formula; space group; system; theory; remark; result
the gas-phase silylation SnCl2 + SiHCl3 → Sn(SiCl3)Cl + HCl; -; -; PW6B95-D3(BJ)//ωB97X-D3(BJ); not checked against measurements; Δ‡H at 298 K (singlet PES, referenced to separated reactants) 126.6 kJ mol⁻¹
AuAl₂; Fm3̄m; La_Au center, rich limits set by the pure elements or spontaneous vacancies, ignoring other compounds; RPBE on r2SCAN geometries; not checked against measurements; "heat of solution of bulk lanthanum at the Au-rich limit 3.39 eV; heat of solution of bulk lanthanum at the Al-rich limit 2.14 eV"